Calculated properties

DFT (r2SCAN) run on AgB2S4O16 (space group P-1) finished: E_above_hull = 0.0 meV atom⁻¹, cohesive energy per atom = 4.61 eV per atom, density ρ = 2.86 g/cm^3
DFT (r2SCAN) run on Eu2H3Cl (space group P-3m1) finished: E_above_hull = 10 meV atom⁻¹, cohesive energy per atom = 3.33 eV per atom, density ρ = 6.01 g/cm^3
r2SCAN+rVV10 run on HfNBr (space group Pmmn) finished: E_above_hull = 22 meV atom⁻¹, cohesive energy per atom = 6.25 eV per atom, density ρ = 7.18 g/cm^3, ΔHf (incl. SOC) = -1.921 eV per atom
DFT (r2SCAN) run on Sr2InTaO6 (space group Fm-3m) finished: E_above_hull = 38 meV atom⁻¹, cohesive energy per atom = 6.04 eV per atom, density ρ = 6.90 g/cm^3, ΔHf (incl. SOC) = -2.937 eV per atom
r2SCAN+U run on La2CuCoO6 (space group R-3) finished: E_above_hull = 3 meV atom⁻¹, density ρ = 7.08 g/cm^3
DFT (r2SCAN) run on Ba3ZnPtO6 (space group R-3c) finished: E_above_hull = 0.0 meV atom⁻¹, cohesive energy per atom = 4.93 eV per atom, density ρ = 7.52 g/cm^3, ΔHf (incl. SOC) = -2.181 eV per atom
r2SCAN+rVV10 run on LiOH (space group P4/nmm) finished: E_above_hull = 7 meV atom⁻¹, cohesive energy per atom = 3.93 eV per atom, density ρ = 1.56 g/cm^3; vs measured: cohesive energy = 263.68 kcal/mol, or 3.8114 eV per atom (single crystal, 0 K), density = 1.46 g/cm³ (tetragonal, 298 K)
DFT (r2SCAN) run on Rb2PbCr2O8 (space group R-3m) finished: E_above_hull = 0.0 meV atom⁻¹, cohesive energy per atom = 4.60 eV per atom, density ρ = 4.85 g/cm^3, ΔHf (incl. SOC) = -1.951 eV per atom
r2SCAN+rVV10 run on ErSeI (space group Pmmn) (remark: 4f levels left out) finished: E_above_hull = 0.0 meV atom⁻¹, density ρ = 6.05 g/cm^3, ΔHf (incl. SOC) = -1.921 eV per atom
r2SCAN+rVV10 run on tetragonal CsAuBr3 perovskite finished: E_above_hull = 0.0 meV atom⁻¹, cohesive energy per atom = 2.83 eV per atom, density ρ = 5.70 g/cm^3, ΔHf (incl. SOC) = -1.021 eV per atom
DFT (r2SCAN) run on Cs3B6H12S4Br (space group P6_3mc) finished: E_above_hull = 0.0 meV atom⁻¹, cohesive energy per atom = 3.69 eV per atom, density ρ = 2.73 g/cm^3
DFT (r2SCAN) run on Dy2O2(CN2) (space group P-3m1) (remark: 4f levels left out) finished: E_above_hull = 0.0 meV atom⁻¹, density ρ = 6.80 g/cm^3